crystal & space group & theory & visible light transmittance of a 10 nm film [%] \\
\hline
YSbS & P4/nmm & r²SCAN & 43 \\
Mg$_2$HfTa$_3$N$_6$ & C2/m & r²SCAN & 44 \\